DFT results

1. ScZn$_3$Zr$_2$ (P4/mmm, tetragonal): HSE12s volume 18.7 Å³ per atom
2. C$_4$N$_3$Na$_4$P (Fmm2, orthorhombic): hybrid DFT (HSE06) volume 18.5 Å³ per atom
3. Mo$_2$Nb$_3$W$_2$ (Fmmm, orthorhombic): DFT (r2SCAN) volume 16.6 Å³ per atom
4. Co$_3$LaRh$_2$ (Cmmm, orthorhombic): DFT-PBEsol volume 15.2 Å³ per atom
5. CoTa$_6$W$_5$ (Immm, orthorhombic): DFT (r2SCAN) volume 16.4 Å³ per atom
6. Cd$_4$Ni$_2$Pd (I4/mmm, tetragonal): DFT (r2SCAN) volume 16.3 Å³ per atom
7. AlCo$_8$Ni$_6$Ru (I4/mmm, tetragonal): DFT-PBEsol volume 10.7 Å³ per atom
8. Co$_3$Ge$_4$Nb$_4$Pt (Pm, monoclinic): SevenNet-l3i5 (machine-learned potential) volume 14.8 Å³ per atom
9. CrMo$_2$N$_6$Ta$_2$W (Cm, monoclinic): PET-OMat-S (machine-learned potential) volume 10.1 Å³ per atom
10. Gd3YSc4O12 (Pm): hybrid DFT (HSE06) volume 12.4 Å³ per atom
11. MgSc$_2$Si$_2$ (P4/mbm, tetragonal): LAK volume 18.7 Å³ per atom
12. Ti4W4Co4NiPt3 (Immm): MACE-MPA-0 (machine-learned potential) volume 14.1 Å³ per atom
13. CCr$_2$Zn (R$\bar{3}$m, rhombohedral): DFT-PBEsol volume 10.8 Å³ per atom
14. Pt$_5$Ta$_4$ (I4/mmm, tetragonal): PET-OMat-S (machine-learned potential) volume 16.5 Å³ per atom
15. GaSi$_2$Y$_2$ (Immm, orthorhombic): PET-OMAD-S (machine-learned potential) volume 19.8 Å³ per atom
16. MoTa$_2$W (P4/mmm, tetragonal): DFT-PBEsol volume 16.4 Å³ per atom